First-principles data

At the r²SCAN ΔSCF on r²SCAN+rVV10 geometries level, a surface Si atom (bonded to 4 Ni and Si, and to P of the adsorbate; 0.1 Å above the adsorbate-free surface's top heavy atom; one of 2 alike) beside reacted PH3 (split into PH2 (on Si) and H (on Si)) on bare NiSi(010), in the setting Pnma, whose b is the shortest axis (coverage 0.89 per nm²) (remark: its lab check passed, but had no case like this; the thin slab distorts; the surface is metastable, as it has a lower form; other products may be lower) shows a core-level Si 2p3/2 binding energy (from the Fermi level, calibrated to one measured line) of 99.48 eV, a core-level Si 2p3/2 binding-energy shift (relative to the substrate's own line) of -0.09 eV, an initial-state part of the Si 2p3/2 shift (relative to the substrate's own line) of -0.11 eV and a final-state (screening) part of the Si 2p3/2 shift (relative to the substrate's own line) of 0.02 eV.
According to PBEsol ΔSCF on r²SCAN+rVV10 geometries, a surface Si atom (bonded to 3 O, and to N of the adsorbate; 1.4 Å below the adsorbate-free surface's top heavy atom) beside reacted SiH2(NEt2)2 (split into C4H12NSi (on O) and C4H10N (on Si)) on dried amorphous SiO2, with strained, exposed Si and 1.4 free OH per nm² (coverage 0.69 per nm²) (remark: its lab check passed, but had no case like this; one small patch, and a learned potential made the glass; the surface is metastable, as it has a lower form; other products may be lower) has a core-level Si 2p3/2 binding energy (from the vacuum level of the adsorbate-free surface, calibrated to one measured line) of 107.90 eV and a core-level Si 2p3/2 binding-energy shift (relative to the substrate's own line) of -0.67 eV.
At the RPBE ΔSCF on r²SCAN+rVV10 geometries level, a surface Si atom (bonded to 3 Co and Si, and to Si of the adsorbate; level with the adsorbate-free surface's top heavy atom) beside intact adsorbed SiF2 on adsorbate-free CoSi2(111) cut to expose an intact Si-Co-Si sandwich layer (at a coverage of 0.91/nm²) (remark: its lab check passed, but had no case like this) shows a core-level Si 2p3/2 binding energy (from the Fermi level, calibrated to one measured line) of 98.89 eV and a core-level Si 2p3/2 binding-energy shift (relative to the substrate's own line) of -0.61 eV.
At the HSE06 ΔSCF on r²SCAN+rVV10 geometries level, a surface Si atom (bonded to 3 Si, and to N of the adsorbate; 0.3 Å below the adsorbate-free surface's top heavy atom) beside intact adsorbed trisilylamine on bare Si(100), with buckled dimers (p(2×2)) (coverage 0.85 per nm²) (remark: its lab check passed, but had no case like this; at best metastable, as a reacted form is lower) shows a core-level Si 2p3/2 binding energy (from the vacuum level of the adsorbate-free surface, calibrated to one measured line) of 105.18 eV and a core-level Si 2p3/2 binding-energy shift (relative to the substrate's own line) of 0.88 eV.
According to HSE06 ΔSCF on r²SCAN+rVV10 geometries, a surface Si atom (bonded to 4 N; 3.0 Å below the surface's top heavy atom; one of 7 alike) of amorphous Si3N4 with 4.3 F and 4.3 NH per nm² (remark: its lab check passed, but had no case like this; one small patch, and a learned potential made the glass; the surface is metastable, as it has a lower form) has a core-level Si 2p3/2 binding energy (from the vacuum level, calibrated to one measured line) of 107.08 eV.
At the PBEsol ΔSCF on r²SCAN+rVV10 geometries level, a surface Si atom (bonded to Si and 4 Ti, and to Hf of the adsorbate; 0.2 Å above the adsorbate-free surface's top heavy atom) beside intact adsorbed HfCp(NMe2)3 on clean (001) face of TiSi2 in the C54 structure (at a coverage of 0.64/nm²) (remark: its lab check passed, but had no case like this; the thin slab distorts; the surface is metastable, as it has a lower form; partly dissociated, with a bond stretched by over 18%) shows a core-level Si 2p3/2 binding energy (from the Fermi level, calibrated to one measured line) of 99.16 eV and a core-level Si 2p3/2 binding-energy shift (relative to the substrate's own line) of 0.00 eV.
According to RPBE ΔSCF on r²SCAN+rVV10 geometries, a Si atom (in ClSi; bonded to Cl, and to O and 2 Ir of the surface) of reacted SiH3Cl (split into ClSi (on Ir and O), 2 × H (on Ir) and OH (with O from the slab, with no bond to the surface)) on Ir(111), with a quarter layer of O in fcc hollows (2×2) (coverage 0.98 per nm²) (remark: its lab check passed, but had no case like this; other products may be lower) has a core-level Si 2p3/2 binding energy (from the Fermi level, calibrated to one measured line) of 100.94 eV.
At the r²SCAN ΔSCF on r²SCAN+rVV10 geometries level, a Si atom (in Cl2Si; bonded to 2 Cl, and to 2 Ru of the surface) of reacted SiHCl3 (split into Cl2Si (on Ru), H (on Ru) and Cl (on Al and Ru)) on bare RuAl(110) (coverage 1.00 per nm²) (remark: its lab check passed, but had no case like this; other products may be lower) shows a core-level Si 2p3/2 binding energy (from the Fermi level, calibrated to one measured line) of 100.25 eV.
At the r²SCAN ΔSCF on r²SCAN+rVV10 geometries level, a Si atom (bonded to 3 H and Si, and to N of the surface) of intact adsorbed Si2H6 on bare TiN(100) (coverage 0.86 per nm²) (remark: its lab check passed, but had no case like this) shows a core-level Si 2p3/2 binding energy (from the Fermi level, calibrated to one measured line) of 101.42 eV.
At the r²SCAN ΔSCF on r²SCAN+rVV10 geometries level, a Si atom (in ClSi; bonded to Cl, and to 3 Ru of the surface) of reacted Si2Cl6 (split into ClSi (on Ru), 3 × Cl (on Ru) and Cl2Si (on Ru)) on clean Ru(0001) (at a coverage of 0.99/nm²) (remark: its lab check passed, but had no case like this; other products may be lower) shows a core-level Si 2p3/2 binding energy (from the Fermi level, calibrated to one measured line) of 99.83 eV.
According to HSE06 ΔSCF on r²SCAN+rVV10 geometries, 4H-SiC(000-1) with a full monolayer of hydrogen atop the surface carbon atoms has a core-level Si 2p3/2 binding energy (interior line, about 4 Å deep, from the vacuum level, calibrated to one measured line) of 103.45 eV and a core-level C 1s binding energy (interior line, about 4 Å deep, from the vacuum level, calibrated to one measured line) of 285.97 eV.
At the r²SCAN ΔSCF on r²SCAN+rVV10 geometries level, a Si atom (in C3H9Si; bonded to 3 C, and to O of the surface) of reacted SiMe3(NHSiMe3) (split into C3H9Si (on O) and C3H10NSi (on Zr)) on ZrO2(-111) (monoclinic, clean surface) (at a coverage of 0.75/nm²) (remark: its lab check passed, but had no case like this; other products may be lower) shows a core-level Si 2p3/2 binding energy (from the vacuum level of the adsorbate-free surface, calibrated to one measured line) of 105.84 eV.
At the HSE06 ΔSCF on r²SCAN+rVV10 geometries level, a Si atom (bonded to 3 Cl and Si) of intact adsorbed Si2Cl6 on (-111)-oriented monoclinic HfO2 after surface hydroxylation (2.3 × 10¹⁴ terminal and 2.3 × 10¹⁴ bridging OH groups/cm²) (at a coverage of 0.76/nm²) (remark: its lab check passed, but had no case like this; partly dissociated, with a bond stretched by over 18%; at best metastable, as a reacted form is lower) shows a core-level Si 2p3/2 binding energy (from the vacuum level of the adsorbate-free surface, calibrated to one measured line) of 107.24 eV.
According to HSE06 ΔSCF on r²SCAN+rVV10 geometries, a Si atom (in Cl5Si2; bonded to 2 Cl and Si, and to O of the surface) of reacted Si2Cl6 (split into Cl5Si2 (on O) and Cl (on Ga)) on amorphous InGaZnO4 surface with OH at an areal density of 6.9 nm⁻² (at a coverage of 0.86/nm²) (remark: its lab check passed, but had no case like this; one small patch, and a learned potential made the glass; the surface is metastable, as it has a lower form; other products may be lower) has a core-level Si 2p3/2 binding energy (from the vacuum level of the adsorbate-free surface, calibrated to one measured line) of 107.58 eV.
According to HSE06 ΔSCF on r²SCAN+rVV10 geometries, a surface Si atom (bonded to 3 Ge, and to C of the adsorbate; 0.4 Å below the adsorbate-free surface's top heavy atom) beside reacted AlMe3 (split into C2H6Al (on Ge and Si) and CH3 (on Si)) on uncovered (100) face of Si0.5Ge0.5, reconstructed into asymmetric dimers with primitive (2×2) periodicity (at a coverage of 0.82/nm²) (remark: its lab check passed, but had no case like this; one random arrangement of the alloy; other products may be lower) has a core-level Si 2p3/2 binding energy (from the vacuum level of the adsorbate-free surface, calibrated to one measured line) of 104.37 eV and a core-level Si 2p3/2 binding-energy shift (relative to the substrate's own line) of 0.14 eV.
According to HSE06 ΔSCF on r²SCAN+rVV10 geometries, a Si atom (in C2H7OSi; bonded to O and 2 C, and to O of the surface) of reacted SiMe3(OH) (split into C2H7OSi (on Al and O) and CH3 (on Al)) on clean α-Al2O3(0001) surface (at a coverage of 0.73/nm²) (remark: its lab check passed, but had no case like this; other products may be lower) has a core-level Si 2p3/2 binding energy (from the vacuum level of the adsorbate-free surface, calibrated to one measured line) of 107.40 eV.